Computed values

r2SCAN predicts that Sr3Si4 in C2/c has a root-mean-square Fermi velocity of 3.41 10⁵ m/s, a plasma frequency along a of 2.01 eV, a plasma frequency along b of 1.65 eV and a plasma frequency along c of 3.16 eV.

r2SCAN gives V5SiB2 in #140 a root-mean-square Fermi velocity of 3.08 10⁵ m/s, a plasma frequency along a of 2.94 eV, a plasma frequency along b of 2.94 eV and a plasma frequency along c of 3.23 eV.